DFT results

[PET-OMAD-S+D3(BJ) (machine-learned potential)] C₃Br₅AuClN [P2₁/m] (remark: doubtful: the cell's symmetry or starting geometry may have kept it from a lower structure): average volume per atom = 23 Å³ per atom
[PBEsol+DMFT] CrPt₆P [P4/mmm]: maximum PM-phase persistent d-shell moment = 3.891 μ_B, largest instantaneous d-shell magnetic moment = 4.049 μ_B